* cubic yttrium sesquioxide, F–H defect pair (F_O–H_i), charge -1, spin 1/2, about C1 symmetry, nucleus: Y with 5 O at 2.20 to 2.34 Å and 1 F at 2.35 Å, with the most spin: r2SCAN on HSE06 geometries (remark: hardly checked against measurements for such a metal; the orbital term is left out, and may be large; the isotropic part lacks core polarization) isotropic ⁸⁹Y hyperfine coupling a -50.2 MHz, axial ⁸⁹Y hyperfine coupling b (A∥ = a + 2b) -2.56 MHz
* monoclinic zirconium(IV) oxide in P21/c, No. 14, Y–Y defect pair (Y_Zr–Y_Zr), charge -1, spin 1/2, about C1 symmetry, nucleus: Y with 7 O at 2.18 to 2.34 Å, part of the defect, 2.34 Å from the atom with the most spin: r2SCAN on HSE06 geometries (remark: this charge is never the stable one; the isotropic part lacks core polarization) isotropic ⁸⁹Y hyperfine coupling a 4.32 MHz, axial ⁸⁹Y hyperfine coupling b (A∥ = a + 2b) 0.15 MHz